Within RPBE-D3//r2SCAN+rVV10, CF4 on the 2×1 Si(100) surface, each dimer half OH- and half H-terminated, with the OH ends all on one side of the row (coverage 0.85 per nm², intact) (remark: not checked against measurements) is found to have an adsorption energy (negative if bound) of -0.09 eV.
Within ωB97M-V//r2SCAN+rVV10, adsorbed H2S on CH3-terminated amorphous SiO2, with 4.1 CH3 per nm² bonded to surface Si (coverage 0.69 per nm², intact) (remark: not checked against measurements; one small patch, and a learned potential made the glass) is found to have an adsorption energy (negative if bound) of -0.38 eV.
Within RPBE-D3//r2SCAN+rVV10, EtSH adsorbed on amorphous Al2O3 with 7.2 F per nm² (coverage 0.90 per nm², intact) (remark: not checked against measurements; one small patch, and a learned potential made the glass; the surface is metastable, as it has a lower form; a bond of the surface opens) is found to have an adsorption energy (negative if bound) of -1.25 eV.
Within RPBE//rev-vdW-DF2, NH3 adsorbed on Mo(110) precovered with 1.7 (CH3)3CN per nm² (1.75 nm² cell) (remark: the same calculation in rev-vdW-DF2 missed its lab check on clean surfaces) is found to have an adsorption energy (negative if bound) of -0.63 eV.
Within rev-vdW-DF2, atomic O adsorbed on Ru(0001), with a quarter layer of O in hcp hollows (2×2) (coverage 0.99 per nm²) (remark: not checked against measurements; a bond of the surface opens) is found to have an adsorption energy (negative if bound) of -5.61 eV and an adsorption energy (against half a free O2 molecule) of -2.52 eV.
AlMe2Cl adsorbed on β-Si3N4(0001) with 6.0 F and 6.0 NH per nm² (coverage 0.67 per nm², intact) was studied in RPA+rSE@PBEsol//r2SCAN+rVV10 (remark: not checked against measurements; counts from the monomer, though the vapour can be largely dimers), where its adsorption energy (negative if bound) equals -0.82 eV.
Ir(C2H4)2(acac) adsorbed on Ir(211) precovered with 4.4 Al per nm² (1.82 nm² cell, acac: acetylacetonate) was studied in RPBE//rev-vdW-DF2 (remark: the same calculation in rev-vdW-DF2 missed its lab check on clean surfaces; an adsorbed state may be short-lived), where its adsorption energy (negative if bound) equals -0.58 eV.
Within HSE06-D3//r2SCAN+rVV10, BuSH adsorbed on diamond(100)-(2×1), with one H on each dimer atom (coverage 0.99 per nm², intact) (remark: not checked against measurements) is found to have an adsorption energy (negative if bound) of -0.49 eV.
Within rev-vdW-DF2//r2SCAN+rVV10, AlHMe2 adsorbed on amorphous HfO2 with 6.7 OH per nm² (coverage 0.84 per nm², intact) (remark: not checked against measurements; one small patch, and a learned potential made the glass; counts from the monomer, though the vapour can be largely dimers) is found to have an adsorption energy (negative if bound) of -1.85 eV.
3-hexyne adsorbed on bare RuO2(110) (coverage 0.85 per nm², intact) was studied in r2SCAN+rVV10 (remark: this method missed its lab check; the slab's magnetism is unchecked; the slab's magnetism is probably much exaggerated), where its adsorption energy (negative if bound) equals -2.83 eV.
HfCp2Cl2 adsorbed on bare TiN(100) (coverage 0.86 per nm², intact) was studied in r2SCAN+rVV10 (remark: this method missed its lab check; the program warned about an electronic state), where its adsorption energy (negative if bound) equals -1.25 eV.
Within RPBE//rev-vdW-DF2, SiH4 adsorbed on Ni/Si-terminated NiSi(111) precovered with 0.6 iPr-dad per nm² (1.54 nm² cell, iPr-dad: 1,4-diisopropyl-1,4-diazabutadiene) (remark: the same calculation in rev-vdW-DF2 missed its lab check on clean surfaces) is found to have an adsorption energy (negative if bound) of 0.13 eV.
NO on fluorinated r-TiO2(110) with terminal and bridging F densities of 5.2 and 5.2 nm⁻² (coverage 0.87 per nm², intact) was studied in r2SCAN+rVV10 (remark: not checked against measurements; the gap nearly closes, so it's sensitive to the cell and method; depends on the slab's thickness; the surface is metastable, as it has a lower form), where its adsorption energy (negative if bound) equals -0.46 eV.
Within RPBE//rev-vdW-DF2, SiF2I2(ads) on hex. MoSi2(10-11) (Si-term.) (remark: the same calculation in rev-vdW-DF2 missed its lab check) is found to have an adsorption energy (negative if bound) of 0.24 eV and a formation energy (against HF(g), SiH4(g), HI(g) and H2(g)) of -3.13 eV.
Within r2SCAN+rVV10, the C2H4/monoclinic ZrO2(-111) adsorption system, bare surface (coverage 0.75 per nm², intact) is found to have an adsorption energy (negative if bound) of -0.62 eV.
Within r2SCAN+rVV10//rev-vdW-DF2, cyclo[CH2CH2CH2CHCH]* on Rh(211) (remark: the same calculation in rev-vdW-DF2 missed its lab check; the slab's lower magnetic state isn't used) is found to have an adsorption energy (negative if bound) of -2.19 eV and a formation energy (against CH4(g) and H2(g)) of 3.24 eV.
Within r2SCAN+rVV10, SiMe3F adsorbed on bare Co(0001) (coverage 1.19 per nm², intact) (remark: this method missed its lab check; at best metastable, as a reacted form is lower in r2SCAN+rVV10) is found to have an adsorption energy (negative if bound) of -0.54 eV.